P-6m2 WN(0001) on Pm-3n Nb3Pt(111) was studied in r²SCAN+rVV10, where its work of separation equals 6.17 J/m², its shortest distance across equals 2.53 Å and its contact potential equals 1.44 eV. Within r²SCAN+rVV10, Fm-3m HoAs(100) on top of Fm-3m CaS(100) (remark: this method failed a lab check: work of separation) is found to have a work of separation of 1.46 J/m². Within r²SCAN+rVV10 with HSE06 band edges, the WSeS/HfS3 vdW heterojunction (remark: this method failed a lab check: barrier for holes) is found to have a hole barrier from the lower sheet into the upper of -0.633 eV. a Sb contact to Si(110) was studied in r2SCAN meta-GGA, where its interface energy equals 0.514 J/m². Within r²SCAN+rVV10 with HSE06 band edges, a film of P42/m La2Pd2O5(110) on P42/mnm TiO2(101) is found to have a valence offset (film less substrate) of 1.03 eV and a conduction offset (film less substrate) of 0.518 eV. Within r²SCAN+rVV10 with HSE06 band edges, a film of Ia-3 Y2O3(110) on Fm-3m HfO2(110) is found to have a valence offset (film less substrate) of -0.740 eV and a conduction offset (film less substrate) of -0.494 eV. Within r²SCAN+rVV10, P63/mmc Zr(10-10) on Pnma YCrO3(110) (remark: this method failed a lab check: work of separation) is found to have a work of separation of 3.38 J/m². Within r²SCAN+rVV10, Fd-3m HfW2(110) on F-43m BeSe(110) is found to have a shortest distance across of 2.35 Å and an interface dipole of -1.13 eV. Within r²SCAN+rVV10 with HSE06 band edges, P4/nmm LaOCl(001) on F-43m InP(110), fit 2 is found to have a valence offset (film less substrate) of -2.57 eV and a conduction offset (film less substrate) of 1.65 eV. Cmcm ZrSi2(010) on P43212 SiO2(101), fit 2 was studied in r²SCAN+rVV10, where its shortest distance across equals 2.00 Å and its interface dipole equals -1.29 eV. Within r²SCAN+rVV10 with HSE06 band edges, a film of R-3m RbErO2(0001) on P4mm BaTiO3(100), fit 2 (remark: 4f levels left out) is found to have a valence offset (film less substrate) of 2.56 eV and a conduction offset (film less substrate) of 4.36 eV. Within r²SCAN+rVV10, Fm-3m TbN(100) on top of Fd-3m Ge(111), fit 3 is found to have a work of separation of 1.35 J/m², a shortest distance across of 1.98 Å and an interface dipole of -2.12 eV. Within r²SCAN with HSE06 band edges, a Ni3Ge contact to Si(111) is found to have an electron barrier of 0.598 eV and a hole barrier of 0.521 eV. Within r²SCAN+rVV10 with HSE06 band edges, PtSeS on GaGeTe (remark: this method failed a lab check: barrier for holes) is found to have a hole barrier from the lower sheet into the upper of 1.26 eV. P6/mmm MgB2(10-11) on top of P63/mmc AuSn(0001) was studied in r²SCAN+rVV10, where its shortest distance across equals 2.17 Å. the interface of β-(Al0.625Ga0.375)2O3 with β-Al0.5In0.25Ga1.25O3 on a (010) β-Ga2O3 substrate was studied in a dielectric-dependent hybrid + spin-orbit coupling, where its electron barrier from the first layer into the second equals -1.04 eV, its calculated first layer's gap equals 6.37 eV and its calculated second layer's gap equals 5.17 eV.